Computed values

CH2 on Se's site in free-standing monolayer 2H-WSe2 by rev-vdW-DF2 => favoured charge state q for EF in the middle of the gap 0.00 e
Hf interstitial inside the layer of free-standing monolayer 1T-HfSe2 by DFT-HSE06 (remark: a further charge may be stable) => favoured charge state q for EF in the middle of the gap 2 e, q_max (stable charge states) 2 e, lowest thermodynamically stable charge state 0.00 e
interstitial Ni inside the layer in free-standing monolayer 2H-MoTe2 by rev-vdW-DF2 => favoured charge state q for EF in the middle of the gap 0.00 e
Re on Mo's site beside O on S's site in free-standing monolayer 2H-MoS2 by rev-vdW-DF2 => favoured charge state q for EF in the middle of the gap 1 e
free-standing hexagonal BN monolayer with one B atom replaced by Mg by rev-vdW-DF2 => favoured charge state q for EF in the middle of the gap -1 e
an adatom of Sb on free-standing monolayer 1T-HfS2 by dielectric-dependent range-separated hybrid r²SCAN (remark: a further charge may be stable) => favoured charge state q for EF in the middle of the gap 1 e, q_max (stable charge states) 2 e, lowest thermodynamically stable charge state -1 e
P on the S sublattice in 2D Janus WSSe (2H, free-standing monolayer) by DFT-HSE06 => favoured charge state q for EF in the middle of the gap -1 e, q_max (stable charge states) 0.00 e, lowest thermodynamically stable charge state -1 e
Bi on P's site in free-standing monolayer phosphorene by rev-vdW-DF2 => favoured charge state q for EF in the middle of the gap 0.00 e
V_S point defect in a suspended 2H-WS2 monolayer by rev-vdW-DF2 => favoured charge state q for EF in the middle of the gap 0.00 e
substitutional defect C_Se in an unsupported 2H-MoSe2 sheet one monolayer thick by rev-vdW-DF2 => favoured charge state q for EF in the middle of the gap 0.00 e
fluorine adatom on a single layer of GaS in vacuum, with no substrate by dielectric-dependent range-separated hybrid r²SCAN => favoured charge state q for EF in the middle of the gap 0.00 e, q_max (stable charge states) 1 e, lowest thermodynamically stable charge state -1 e
Zn substituting for Ga in free-standing monolayer GaTe by dielectric-dependent range-separated hybrid r²SCAN => favoured charge state q for EF in the middle of the gap -1 e, q_max (stable charge states) 1 e, lowest thermodynamically stable charge state -1 e
C_Se point defect in suspended monolayer 1T-SnSe2 by dielectric-dependent range-separated hybrid r²SCAN => favoured charge state q for EF in the middle of the gap 1 e, q_max (stable charge states) 2 e, lowest thermodynamically stable charge state -1 e